Calculated properties

A neutral lanthanum-site vacancy in LaPt₄In [I4̄m2, No. 119] (biaxially strained by +1% in the (001) plane, cell of 24 atoms) was studied in DFT-PBEsol, where its mean outward shift of the defect site's first shell of neighbours equals -0.176 Å and its largest shift of a host atom equals 0.752 Å.

Within DFT-r2SCAN, a neutral Co vacancy in B20 CoSi [P213] (32-atom cell) is found to have a mean outward shift of the defect site's first shell of neighbours of -0.031 Å and a largest shift of a host atom of 0.095 Å.

Within DFT-r2SCAN, a neutral silicon-site vacancy (next to 1 Si and 3 Sn) in SnSi₃ [P6̄m2, No. 187] (cell size N_atoms = 32) is found to have a mean outward shift of the defect site's first shell of neighbours of -0.268 Å and a largest shift of a host atom of 0.404 Å.

Within DFT-PBEsol, a neutral aluminum-site vacancy (site 2 of 5) in TaMnAl₁₀ [P312, No. 149] (cell size N_atoms = 36) is found to have a mean outward shift of the defect site's first shell of neighbours of -0.023 Å and a largest shift of a host atom of 0.176 Å.

Within DFT (LDA), a neutral N vacancy in Ti2CN [R-3m] (28-atom cell) is found to have a mean outward shift of the defect site's first shell of neighbours of 0.080 Å and a largest shift of a host atom of 0.083 Å.

A neutral nitrogen-site vacancy (site 2 of 4) in Ge₃Si₃N₈ [C2, No. 5] (cell size N_atoms = 28) was studied in DFT-PBE, where its mean outward shift of the defect site's first shell of neighbours equals -0.089 Å and its largest shift of a host atom equals 0.234 Å.

Within DFT-PBE, a neutral Ge vacancy in GeSnO4 [P21/c] (36-atom cell) is found to have a mean outward shift of the defect site's first shell of neighbours of 0.124 Å and a largest shift of a host atom of 0.327 Å.

Within DFT-r2SCAN, neutral antisite mercury on the selenium sublattice in Cd₂HgSeTe₂ [P3m1, No. 156] (cell size N_atoms = 24) is found to have a mean outward shift of the defect site's first shell of neighbours of 0.158 Å and a largest shift of a host atom of 0.326 Å.

Neutral antisite gallium on the indium sublattice (site 3 of 7) in In₇GaAsSb₇ [P1, No. 1] (cell size N_atoms = 32) was studied in DFT-PBEsol, where its mean outward shift of the defect site's first shell of neighbours equals -0.122 Å and its largest shift of a host atom equals 0.173 Å.

A neutral Ni vacancy (next to 1 Co, 4 Fe and 7 Pt) in Fe3CoPt5Ni3 [P2/m] (24-atom cell) was studied in DFT-PBE, where its mean outward shift of the defect site's first shell of neighbours equals -0.015 Å and its largest shift of a host atom equals 0.036 Å.

Within DFT-r2SCAN, a neutral Al-on-Cu antisite (site 2 of 3) in PtCu3Al6 [P3m1] (30-atom cell) is found to have a mean outward shift of the defect site's first shell of neighbours of 0.047 Å and a largest shift of a host atom of 0.153 Å.

Within DFT-PBEsol, a neutral Te vacancy (next to 4 In and 2 Li) in LiInTe2 [P4/mmm] (32-atom cell) is found to have a mean outward shift of the defect site's first shell of neighbours of 0.107 Å and a largest shift of a host atom of 0.136 Å.